alpha-Al$_{2}$O$_{3}$ [#167], Nb incorporated on the Al sublattice (Nb$_\text{Al}$), net spin 2 μB at charge 0 and 3 μB at charge -1 | DD-r2SCAN (remark: such values missed their lab check) | emission width at 0 K (electron capture at charge 0): 0.74 eV | emission width at 0 K (hole capture at charge -1): 0.76 eV
MoSi$_{2}$ [#139], H interstitial defect (H$_\text{i}$), most stable site, H next to 2 Si and 2 Mo | r2SCAN meta-GGA | Bader charge of H: -0.61 e | Bader volume of H: 3.8 Å³
gaseous OCH3, name: methoxy radical | binary-encounter-Bethe (BEB) theory on G0W0 levels//ωB97X-D3(BJ) (remark: not checked against measurements) | electron-impact ionization rate coefficient (Maxwellian electrons, kT = 2 eV): 4.7e-17 m³/s | electron-impact ionization rate coefficient (Maxwellian electrons, kT = 3 eV): 5e-16 m³/s | electron-impact ionization rate coefficient (Maxwellian electrons, kT = 5 eV): 4.1e-15 m³/s | electron-impact ionization rate coefficient (Maxwellian electrons, kT = 10 eV): 2.6e-14 m³/s
HfC [#225], neutral vacant Hf site (Va$_\text{Hf}$), rich limits set by the pure elements or spontaneous vacancies, ignoring other compounds | optB86b-vdW on r2SCAN geometries (remark: not checked against measurements; the vacancy reconstructs) | formation energy (Hf-rich): 8.36 eV | formation energy (C-rich): 6.94 eV
Al$_{7}$ScN$_{8}$ [#8], Pb incorporated on the Sc sublattice (Pb$_\text{Sc}$), an ordered alloy | DD-RSH-CAM (remark: a charge may not be stable; this method missed its lab check on levels) | emission width at 300 K (hole capture at charge 0): 0.66 eV
AlNi [#221], La impurity, rich limits set by the pure elements or spontaneous vacancies, ignoring other compounds | optB86b-vdW on r2SCAN geometries (remark: the same calculation in r2SCAN missed its lab check; this route is in doubt) | equilibrium activation energy of diffusion by Al vacancies, from its most stable site (Ni-rich): 1.89 eV | equilibrium activation energy of diffusion by Al vacancies, from its most stable site (Al-rich): 2.95 eV
splitting of CHC(C)O* into co-products CCO* and CH* on the (100) face of iridium | optB88-vdW//rev-vdW-DF2 (remark: the same calculation in rev-vdW-DF2 missed its lab check) | activation barrier from the adsorbed reactant: 0.75 eV
O$_{2}$ adsorbed on a bare TiC(100) slab, coverage 0.82 per nm², intact | vdW-DF2 (remark: the same calculation in r2SCAN+rVV10 missed its lab check; at best metastable, as a reacted form is lower in r2SCAN+rVV10) | adsorption energy (negative if bound): -1.21 eV
uncovered (0001) face of cobalt, C atom (in C2H5Zn; bonded to 3 H and C) of the adsorbed product of the step ZnEt2 → ZnEt* + Et*, coverage 1.19 per nm² | r2SCAN on r2SCAN+rVV10 geometries (remark: the product may have lower forms) | Bader charge of C (ground state): 0.03 e
clean silicon (111) surface with its 2×2 adatom–rest-atom reconstruction, surface Si atom (bonded to 5 Si; 2.3 Å below the adsorbate-free surface's top heavy atom) beside reacted AlMe3 (split into C2H6Al (on Si) and CH3 (on Si)), coverage 0.65 per nm² | HSE06 ΔSCF on r2SCAN+rVV10 geometries (remark: its lab check passed, but had no case like this; the real surface's full reconstruction is left out; other products may be lower) | core-level Si 2p3/2 binding energy (from the vacuum level of the adsorbate-free surface, calibrated to one measured line): 104.07 eV | core-level Si 2p3/2 binding-energy shift (relative to the substrate's own line): -0.03 eV
W replacing Si at a (101) twin boundary in NiSi (MnP-type), 0.99 solute atoms per nm² | PBEsol + Landauer transport (remark: the same calculation in r2SCAN missed its lab check on pure metals' clean boundaries; a lower structure may exist; may not be converged) | specific resistance added to the clean boundary's: 0.21 fΩ m² | specific resistance: 1.82 fΩ m² | mean electron reflection probability: 53.5 % | Landauer conductance per area: 0.2939 ×10¹⁵ S/m²
SiO$_{2}$(101) (α-cristobalite, 4.9 single silanols/nm²), band of the O-H stretch of OH bonded to Si (one mode per cell) at the reacting site after the step O-HfCl3* + H2O2 → O-HfCl2(OOH)* + HCl (earlier: HfCl4 binds at O-H and loses Cl as HCl), 1.6 nm² cell | r2SCAN+rVV10 (remark: such values missed their lab check in r2SCAN+rVV10; the product may have lower forms) | harmonic wavenumber: 3804 cm-1 | anharmonic wavenumber (Morse estimate): 3615 cm-1 | harmonic wavenumber with D in place of H: 2771 cm-1
S at the O site near the interface of a-HfO$_{2}$ on ML MoS$_{2}$, 1.2 Å into the amorphous HfO2 from interface 1, at a site bonded to 3 Hf | r2SCAN+rVV10 (remark: one site in one model; a metastable level in HSE06; includes a wider rearrangement of the stack; the same calculation in HSE06 missed its lab check) | transition level above valence band of monolayer MoS2 (+2/+1): 1.05 eV
the reaction SiH(CH3)3* → Si(CH3)3* + H* on Ru(0001) precovered with 1.3 hfac per nm², 1.59 nm² cell, hfac: hexafluoroacetylacetonate | RPBE//rev-vdW-DF2 (remark: an adsorbed state may be short-lived; it may split as it lands; no saddle was found on the path; the reactant is unbound in this method, so this means little; the top lies below the separated reactants or products) | energy of the proposed path's top above the adsorbed reactant: -0.05 eV
clean Pt(111) single-crystal surface, ordered monolayer of the carboxylic acid C13H10O2 (R-COOH → RCOO* + ½ H2, R = biphenyl-4-yl), 4.28 molecules per nm², 2 per cell | rev-vdW-DF2 (remark: this kind of calculation missed its lab check) | monolayer thickness (from the uncoated surface's top atom to the molecules', not counting H): 11.3 Å
Al$_{2}$SiO$_{5}$ glass, reaction Al-O + HCl → Al-Cl + H-O of one molecule with one Al-O bond, at one 1.81 Å bond picked as typical, with the attacked Al bonded to 4 O, and the leaving O to 1 Si and 2 Al at angles of 112° and 122° to the bond | transition-state theory on r2SCAN+rVV10 (remark: not checked against measurements; a learned potential made the glass; other bonds change too; the search is unsure in glasses with a metal; includes the molecule's move from another atom, where it may react more easily; no tunnelling or back reaction) | log10 of the rate constant in s⁻¹ (once the molecule is beside the bond, 400 °C): -2.9 | log10 of the rate constant in s⁻¹ (once the molecule is beside the bond, 900 °C): 3.7
HfSi$_{2}$ [#63], unsupported (001) film with a thickness of 1.09 nm, made, 6 atomic layers, 300 K, current along [1-10] | PBEsol + non-self-consistent spin-orbit coupling on rescaled r2SCAN geometries (remark: not checked against measurements) | ballistic conductance per width (Fermi level shifted by -0.2 eV): 5.01 G₀/nm | ballistic conductance per width (Fermi level shifted by -0.1 eV): 4.43 G₀/nm | ballistic conductance per width (Fermi level shifted by +0.1 eV): 3.96 G₀/nm | ballistic conductance per width (Fermi level shifted by +0.2 eV): 3.40 G₀/nm
reaction Zr(CH2)(CH3)Cp2* → Zr(CH3)Cp2* + CH2* on Al-terminated D023-ZrAl3(110) | r2SCAN+rVV10//rev-vdW-DF2 (remark: the same calculation in rev-vdW-DF2 missed its lab check; the barrier may be too low, as DFT didn't follow the whole path) | activation barrier from the adsorbed reactant: 1.11 eV
the aqueous conversion of [Ce(C2O4)2(OH)(H2O)2]²⁻ (distorted capped trigonal prismatic, doublet, ligand bound by 4 carboxyl O) to [Ce(C2O4)2(OH)(H2O)]²⁻ (trigonal prismatic, doublet, ligand bound by 4 carboxyl O), balanced by liquid water; ligand, in any protonation state: oxalate | ωB97M-V/SMD//B3LYP-D4 with no outer waters (remark: not checked against measurements) | standard Gibbs energy change at 25 °C: -8.9 kJ/mol
amorphous indium-zinc oxide (1:2 In:Zn), O atom (bonded to 2 In and 2 Zn; 3.26 Å from the defect) at an O vacancy holding one H (charge -1; as H on metal; the missing O was bonded to 2 In and 2 Zn; nearest metals In at 1.9 Å, Zn at 2.1 Å, Zn at 2.1 Å, In at 2.2 Å and Zn at 3.5 Å) | r2SCAN meta-GGA (remark: such values missed their lab check; a learned potential made the glass; it may ionize in a larger cell; metals trap two of the electrons, and in HSE06 such forms are almost never as stable as charge +1) | quadrupole coupling C_Q of ¹⁷O: 2.20 MHz | field-gradient asymmetry η: 0.58
atomic O on the Ni-terminated δ-Ni2Si(100) surface, axes b < a < c, 1.9 O atoms/nm², most stable site | rev-vdW-DF2 (remark: this method missed its lab check on pure metals; the clean slab may be magnetic) | adsorption energy (O taken from gaseous H2O minus H2, negative if exothermic): -0.28 eV
amorphous mixed oxide of indium, gallium and zinc in the atomic proportions 5:1:3, 40 In atoms, defect-free, quenched sample 5 | LAK on r2SCAN geometries (remark: such values missed their lab check, which had only other elements; a learned potential made the glass) | mean size of the quadrupole coupling C_Q of ¹¹⁵In (over all): 204 MHz | mean size of the quadrupole coupling C_Q of ¹¹⁵In (over the 19 bonded to 5 O): 239 MHz | mean size of the quadrupole coupling C_Q of ¹¹⁵In (over the 19 bonded to 6 O): 173 MHz
Si–C bond breaking by OH⁻ ions in aqueous solution for Si(OH)$_{3}$–CH$_{2}$F, a cluster model of an unexposed or plasma-treated low-k dielectric film, 3 further explicit waters, etchant at 1 mol/L, associative path | ωB97M-V/SMD//B3LYP-D4 (remark: this method missed its lab check) | Gibbs energy barrier at 25 °C (largest rise from the reactants or any minimum reached first): 99.6 kJ/mol | log10 of the Eyring rate per bond in s⁻¹ (25 °C, 1 mol/L of etchant): -4.6 | log10 of the second-order Eyring rate constant per bond in L mol⁻¹ s⁻¹ (25 °C, dilute limit): -2.4
hydrogen-terminated germanium (111) with one Ge-H bond per top-layer atom, etch step (*Ge)SiF3 + H2O(g) → *GeH + SiF3(OH)(g) (H2O breaking the last Si-Ge back bond), 1.25 nm² cell | r2SCAN+rVV10 | change in the cell's outward dipole (at the transition state, from the surface before the step): 0.44 e Å | Hirshfeld charge of the reacting Ge atom (at the transition state): -0.07 e | Hirshfeld charge of the reacting Si atom (at the transition state): 0.60 e | Hirshfeld charge of the reacting O atom (at the transition state): -0.14 e | Hirshfeld charge of the reacting H atom (at the transition state): 0.08 e | change in the cell's outward dipole (after the step, with any gaseous product gone, from the surface before the step): 0.27 e Å
gas-phase ligand-exchange reaction In(CH$_{3}$)$_{3}$ + TiCl$_{4}$ → In(CH$_{3}$)$_{2}$Cl + Ti(CH$_{3}$)Cl$_{3}$ | r2SCAN-D4//ωB97X-D3(BJ) (remark: not checked against measurements) | reaction enthalpy at 298 K: -3.7 kJ/mol
amorphous mixed oxide of indium, gallium and zinc in the atomic proportions 4:1:1, Zn atom (bonded to 5 O; 3.18 Å from the defect) at interstitial H (charge -1; as H on metal; nearest metals Zn at 1.7 Å, In at 1.9 Å, In at 3.1 Å, Zn at 3.2 Å and In at 3.2 Å) | r2SCAN meta-GGA (remark: not checked against measurements; a learned potential made the glass; usually not the lowest form at this charge; without the cell's charged background, about 0.2 eV higher per unit of positive charge; with the core hole its sign may differ) | initial-state Zn 1s binding-energy shift (relative to its element's mean in the defect-free film): -0.30 eV | initial-state Zn 1s binding-energy shift (relative to the same atom without the defect): 0.04 eV
wurtzite GaN, Ti interstitial defect (Ti$_\text{i}$), charge +4, atom: Ga with 4 N at 1.83 to 2.25 Å, 1 Ti at 2.58 Å and 1 Ga at 2.64 Å, 2.6 Å from the defect | r2SCAN meta-GGA | Bader charge of Ga (ground state): 1.56 e | change in the Bader charge of Ga (from the perfect crystal): -0.05 e
Nb_Co in CoSi(100) (Co/Si-terminated, site depth 0.9 Å) | rev-vdW-DF2 (remark: this method missed its lab check on pure metals; the clean slab may be magnetic) | substitution energy (Nb taken from solid Nb, Co returned to ferromagnetic solid Co): 0.74 eV
Si0.5Ge0.5(100)-(2×1), with one Cl on each dimer atom, etch step Cl(g) → Cl (on its neighbour Si), with none of the surface's bonds parted (the first reaction of Cl• near the Ge-Si back bond of (*Si)2(*SiCl)GeCl), near the site: one Si atom starts bonded to Si at 2.35, Ge at 2.38, Ge at 2.40, Ge at 2.40 Å, 1.22 nm² cell | r2SCAN+rVV10 (remark: this method missed its lab check on barriers; another bond may react more easily; its electronic state is in doubt; one random arrangement of the alloy; semilocal DFT tends to lower or remove radicals' barriers; the etchant has already bound at the start; the saddle covers only part of the step; the saddle may be that of another motion) | reverse barrier: 0.26 eV
polar orthorhombic (Pca21) Hf0.5Zr0.5O2 with Be on 3.12% of the cation sites and compensating vacancies on 1.56% of the O sites, clamped to the polar phase's (111) plane at 0% biaxial strain, in its own lowest orientation, one quasi-random Zr16Hf15BeO63 cell | DFT (PBEsol) (remark: not checked against measurements) | energy relative to the polar Pca21 film: 0.0 meV per formula unit
ZrSi2 [Cmcm], Fe migration by the interstitial mechanism, axes c < a < b | r2SCAN meta-GGA | Bader charge of Fe (at the transition state): -0.51 e | magnetic moment of Fe (at the transition state): 1.45 μB | relaxation volume (at the transition state): 12.9 Å³ | shortest Fe-Si distance (at the transition state): 2.19 Å | shortest Fe-Zr distance (at the transition state): 2.75 Å
MoP [P-6m2], Zn migration by the vacancy mechanism, on Mo's site, paired with a vacancy of Mo | optB86b-vdW on r2SCAN geometries (remark: the same calculation in r2SCAN missed its lab check; a structure wasn't relaxed in its final electronic state; a saddle isn't fully relaxed) | activation energy of diffusion at a fixed vacancy concentration: 3.58 eV